{"formula": "LiTi(HAsO4)(AsO4)", "sg": "Pc", "xc": "r²SCAN+U", "calculated direct band gap [eV]": 3.37}
{"formula": "Nb8InC4", "sg": "C2/m", "xc": "r²SCAN", "B_0 [GPa]": 207}
{"formula": "(2 1 0)-oriented LuPdP surface", "sg": "Pnma", "xc": "r²SCAN+rVV10", "surface energy σ [J/m2]": 1.35}
{"formula": "Li4Ca3", "sg": "I4/mmm", "xc": "vdW-DF-cx", "mean atomic volume [A^3/atom]": 29.6}
{"formula": "Nb3N2", "sg": "R-3c", "xc": "r²SCAN+rVV10", "remark": "without scattering by electrons; metallic, and in good metals electrons carry most of the heat; the lattice part leaves out scattering by electrons, so may be too high", "r²SCAN Wiedemann-Franz electronic thermal conductivity κ_el at 300 K [W/(m·K)]": 16.00, "κ_L along a at 300 K (BTE, r2SCAN) [W/(m·K)]": 61.32, "κ_L along b at 300 K (r2SCAN, phonon BTE) [W/(m·K)]": 61.32, "r2SCAN BTE lattice thermal conductivity along c at 300 K [W/(m·K)]": 61.57, "r2SCAN-BTE orientationally averaged lattice thermal conductivity at 300 K in the isotopically pure limit [W/(m·K)]": 61.46, "highest principal lattice thermal conductivity (LTC) at 300 K from an r2SCAN phonon BTE calculation [W/(m·K)]": 61.57}
{"formula": "Ag2CdSiTe4", "sg": "I-42m", "xc": "r²SCAN+rVV10", "shear modulus [GPa]": 14, "modulus of elasticity [GPa]": 38}
{"formula": "orthorhombic Bi2Se3", "sg": "Pnma", "xc": "derived from AMSET without the carriers' screening of phonons (r²SCAN's bands fitted to HSE06's, with spin-orbit coupling), and from the phonons' Boltzmann equation (r²SCAN+rVV10)", "dimensionless figure of merit at 900 K, optimized over hole concentration, with the phonon thermal conductivity scaled from 300 K": 1.015}
{"formula": "Al4SiO8", "sg": "C2/m", "xc": "r²SCAN+rVV10", "κ_L along a at 300 K (BTE, r2SCAN) [W/(m·K)]": 17.83, "κ_L along b at 300 K (r2SCAN, phonon BTE) [W/(m·K)]": 42.87, "r2SCAN BTE lattice thermal conductivity along c at 300 K [W/(m·K)]": 23.79, "cutoff MFP giving half of the total lattice thermal conductivity at 300 K by the BTE with the r2SCAN meta-GGA [nm]": 50.4, "r2SCAN-BTE orientationally averaged lattice thermal conductivity at 300 K in the isotopically pure limit [W/(m·K)]": 28.96, "Γ_4ph/Γ_total of heat-carrying phonons at 300 K (r2SCAN, BTE) [%]": 3.4}
{"formula": "LiHg2", "sg": "I4/mmm", "xc": "r²SCAN", "E_f [eV/atom]": -0.28, "experiment": "LiHg2 (phase not stated): formation enthalpy -25 kcal/mol"}
{"formula": "Li2MgSnS4", "sg": "I-4", "xc": "HSE", "lattice thermal conductivity along the most conductive direction at 300 K from the Boltzmann transport equation with HSE06 [W/(m·K)]": 11.05}
{"formula": "GeSiO3", "sg": "R-3", "xc": "strained cells' levels (r²SCAN, without spin-orbit coupling)", "hole deformation potential Ξ_h [eV]": 2.7}
{"formula": "HfTa6Mo5", "sg": "Immm", "xc": "isotropic Eliashberg theory in r²SCAN", "superconducting critical temperature T_c (isotropic Migdal–Eliashberg, r2SCAN) [K]": 0.9}
{"formula": "Rh3HgPbS2", "sg": "R-3m", "case": "gap: HSE06", "xc": "r²SCAN, with independent particles", "thickness needed to block 193 nm light to OD 3 [nm]": 69, "thin-film refractive index (n) at λ = 193 nm": 1.56, "thin-film extinction coefficient (k) at λ = 193 nm": 1.57}
{"formula": "(0 0 1)-oriented Hg4Te3S surface", "sg": "P-4m2", "xc": "r²SCAN+rVV10", "surface energy σ [J/m2]": 0.24}
{"formula": "(1 1 1)-oriented Ti3W13 surface", "sg": "Amm2", "xc": "r²SCAN", "surface energy σ [J/m2]": 3.21}
{"formula": "V3Au2", "sg": "I4/mmm", "xc": "r²SCAN", "root-mean-square band velocity at E_F [10⁵ m/s]": 3.41, "a-axis plasma energy ħω_p [eV]": 4.07, "ω_p,b [eV]": 4.07, "c-axis plasma frequency [eV]": 2.75}
{"formula": "Sc3Mg4Al", "sg": "Immm", "xc": "r²SCAN", "B_0 [GPa]": 53}
{"formula": "PrCO", "sg": "C2/m", "xc": "HSE", "crystallographic density D_x [g/cm^3]": 5.64, "E_hull (compound itself excluded from the hull) [meV/atom]": 54}
{"formula": "MgHgSe2", "sg": "I-42d", "xc": "r²SCAN", "B_0 [GPa]": 49}
{"formula": "(1 1 1)-oriented Sr2AuSb surface", "sg": "Fm-3m", "xc": "r²SCAN", "remark": "may be polar", "surface energy σ [J/m2]": 0.60}
{"formula": "Mg3WO6", "sg": "R-3", "xc": "r²SCAN+U", "total magnetic moment per atom [μB/atom]": 0.00}
{"formula": "SmFe2Ge2", "sg": "I4/mmm", "xc": "r²SCAN, Reuss's bound at 300 K", "Reuss bulk modulus K_R at 300 K (r2SCAN) [GPa]": 104.4}
{"formula": "YPdAg", "sg": "Cmcm", "xc": "r²SCAN+rVV10", "mean atomic volume [A^3/atom]": 20.1}
{"formula": "tetragonal spinel cobalt manganite", "xc": "Boltzmann equation in r²SCAN+U", "off-diagonal share of the phonon thermal conductivity at 300 K in an r2SCAN+U BTE calculation [%]": 2.48, "average frequency-normalised phonon broadening at 300 K at the r2SCAN+U level [%]": 1.3}